DFT results

crystal  space group  system  theory  remark  result  experiment
NiPt  R3̄m, no. 166  (112̄0) surface plane, 8.0 Å film  DFT (LDA)  -  work function φ 5.39 eV  -
InGa₃Se₂S₂  P3m1, no. 156  neutral S antisite on the Se site (S_Se) (site 2 of 2), 32-atom cell  PBE0@PBE  -  theoretical width of the largest electronic gap close to EF 2.374 eV; theoretical gap between the highest occupied and lowest unoccupied levels 2.374 eV  -
NiAg  Pm-3m  -  DFT-PBEsol  -  magnetization M 0.09 μ_B/atom  -
CdIn6As4Sb3  P1  far pair  DFT-r2SCAN  -  E_int of the pair (< 0 for attraction) 0.086 eV  -
TaVSn4S2Se10  -  sheet  DFT-PBEsol  doubtful: it includes the strain energy of another functional's geometry  E_mix (reference: VSn₂SSe₅ and TaSn₂SSe₅ sheets of the same type) -0.589 meV/atom  -
Hf₂Ta₂NbC₅  Cm, no. 8  -  r²SCAN+SOC  -  DOS near EF (about ±0.4 eV) 0.258 states/eV per atom  -
Hf₄TiC₂N₃  Cm, no. 8  neutral N vacancy (V_N) (site 1 of 3), 30-atom cell  DFT-r2SCAN  -  average outward relaxation of the first-neighbor shell around the defect 0.051 angstrom; maximum host-atom displacement 0.077 angstrom  -
NbWSe₄  C2/m, no. 12  -  DFT-PBE  doubtful  DOS near EF (about ±0.4 eV) 0.457 states/eV per atom  -
zinc blende SiGe  -  (110) surface plane, 9.8 Å film, hydrogen-capped  HSEsol  -  theoretical direct gap Eg,dir 1.651 eV  -
Sc9B3In2Sn  P-3m1  -  SevenNet-0 (machine-learned potential)  -  mean atomic volume 20.6 Å3/atom  -
TaSi3C4  P3m1  neutral Ta vacancy, 32-atom cell  DFT-PBEsol  doubtful  DOS near EF (about ±0.4 eV) 0.168 states/eV per atom  -
ScSbSe₂Te  R3m, no. 160  -  DFT (LDA)  -  theoretical width of the largest electronic gap close to EF 0.620 eV; theoretical gap between the highest occupied and lowest unoccupied levels 0.620 eV  -
NiSi₂  Fm3̄m, no. 225  Si-site Ge (Ge_Si), 1 in 16  rSCAN  -  DOS near EF (about ±0.4 eV) 0.272 states/eV per atom  -
MgGeO3  Cm  -  DFT-PBEsol  -  ΔHf -2.05 eV per atom  MgGeO3 (phase not stated): formation enthalpy -1208.3 kJ/mol (298 K)
PtTe  P6₃/mmc, no. 194  (101̄0) surface plane, 18.3 Å film  DFT-PBEsol  -  DOS near EF (about ±0.2 eV) 0.531 states/eV per atom  -
TaFe2  P63/mmc  -  RPBE  doubtful  DOS near EF (about ±0.4 eV) 1.208 states/eV per atom; spin polarisation of the electronic states near the Fermi level 1.45 %; largest local magnetic moment (spin contribution) 0.962 μ_B  -